Calculated properties

HSE06 gives a C–Au defect pair (C_{Si}–Au_{Si}) in Si (silicon) (charge 0, spin 1/2, about Cs symmetry, nucleus: Si with 4 Si at 2.36 Å, 3.87 Å from the atom with the most spin) a net spin within the atom's Voronoi cell of 0.022 electrons, a s-projected spin magnetization within the atom's PAW sphere of 0.002 electrons, a local p-channel spin population (PAW-sphere projection) of 0.009 electrons and an integrated d spin density inside the atomic PAW sphere of 0.001 electrons.
r2SCAN on HSE06 geometries gives a N-on-Si antisite defect (N_{Si}) in β-silicon nitride (charge -2, spin 1/2, about C1 symmetry, nucleus: Si with 4 N at 1.73 to 1.78 Å, 2.76 Å from the atom with the most spin) a net spin within the atom's Voronoi cell of 0.018 electrons.
HSE06 gives a F–Al defect pair (F_{O}–Al_{Si}) in alpha-quartz silicon dioxide (charge -1, spin 1/2, about C1 symmetry, nucleus: F with 1 Al at 1.76 Å, part of the defect, 2.08 Å from the atom with the most spin) (remark: this charge is never the stable one) a net spin within the atom's Voronoi cell of 0.139 electrons, a s-projected spin magnetization within the atom's PAW sphere of 0.010 electrons and a local p-channel spin population (PAW-sphere projection) of 0.089 electrons.
r2SCAN on HSE06 geometries predicts that a H–Cl defect pair (H_{i}–Cl_{C}) in 4H-silicon carbide (4H polytype, charge +1, spin 1/2, on the quasi-cubic site of C, about C1 symmetry, nucleus: C with 4 Si at 1.86 to 1.89 Å, 4.36 Å from the atom with the most spin) has a net spin within the atom's Voronoi cell of 0.016 electrons.
r2SCAN on HSE06 geometries predicts that In on Hf's site in monoclinic HfO2 (P21/c) (charge 0, spin 1/2, about C1 symmetry, nucleus: Hf with 7 O at 2.05 to 2.25 Å, 2.11 Å from the atom with the most spin) (remark: a lower, rearranged state exists) has a net spin within the atom's Voronoi cell of -0.008 electrons.
HSE06 gives a F–vacancy defect pair (F_{i}–V_{Ge}) in Ge (germanium) (at the measured lattice, charge -2, spin 1/2, about C1 symmetry, nucleus: Ge with 4 Ge at 2.45 to 2.49 Å, 7.57 Å from the atom with the most spin) (remark: probably depends on the cell's size; sensitive to the k-mesh) a net spin within the atom's Voronoi cell of 0.032 electrons, a s-projected spin magnetization within the atom's PAW sphere of 0.003 electrons, a local p-channel spin population (PAW-sphere projection) of 0.016 electrons and an integrated d spin density inside the atomic PAW sphere of 0.001 electrons.
DD-PBE0 on HSE06 geometries gives a N vacancy (V_{N}) in sinoite (disilicon dinitride oxide) (charge -2, spin 1/2, about C1 symmetry, nucleus: Si with 1 O at 1.69 Å, 2 N at 1.77 to 1.80 Å and 1 Si at 2.37 Å, 2.37 Å from the atom with the most spin) a net spin within the atom's Voronoi cell of 0.177 electrons.
r2SCAN on HSE06 geometries predicts that Si on Hf's site in HfSiO4 (I41/amd) (charge +1, spin 1/2, about C1 symmetry, nucleus: Si with 5 O at 1.74 to 1.87 Å and 1 Si at 2.54 Å, part of the defect, 3.05 Å from the atom with the most spin) (remark: a lower, rearranged state exists) has a net spin within the atom's Voronoi cell of -0.002 electrons.
HSE06 gives a Sn vacancy (V_{Sn}) in cassiterite (stannic oxide) (charge -3, spin 1/2, about C1 symmetry, nucleus: Sn with 6 O at 1.94 to 2.10 Å, 4.74 Å from the atom with the most spin) a net spin within the atom's Voronoi cell of 0.000 electrons.
HSE06 predicts that a Fe interstitial (Fe_{i}) in zinc-blende Si0.5Ge0.5 (an ordered alloy, charge 0, spin 1, about Td symmetry, nucleus: Si with 4 Ge at 2.40 Å, 8.2 Å from the atom with the most spin, mean of 24 alike) has a net spin within the atom's Voronoi cell of -0.001 electrons.
PBEsol on HSE06 geometries gives a Fe substitutional on Al (Fe_{Al}) in α-aluminum oxide (R-3c) (charge -1, spin 2, about C1 symmetry, nucleus: Fe with 6 O at 1.95 to 2.16 Å, part of the defect and with the most spin) a net spin within the atom's Voronoi cell of 3.524 electrons.
HSE06 predicts that interstitial O (O_{i}) in hexagonal lanthana (P-3m1) (charge +1, spin 1/2, about Ci symmetry, nucleus: La with 7 O at 2.28 to 2.73 Å, 2.55 Å from the atom with the most spin, mean of 2 alike) (remark: this charge is never the stable one) has a net spin within the atom's Voronoi cell of 0.009 electrons, a s-projected spin magnetization within the atom's PAW sphere of 0.001 electrons, a local p-channel spin population (PAW-sphere projection) of 0.008 electrons, an integrated d spin density inside the atomic PAW sphere of -0.001 electrons and a f-projected spin magnetization within the atom's PAW sphere of 0.001 electrons.
r2SCAN on HSE06 geometries predicts that F on C's site in C (Fd-3m) (charge +2, spin 1/2, about C3v symmetry, nucleus: C with 4 C at 1.53 to 1.57 Å, 2.31 Å from the atom with the most spin, mean of 3 alike) has a net spin within the atom's Voronoi cell of 0.012 electrons.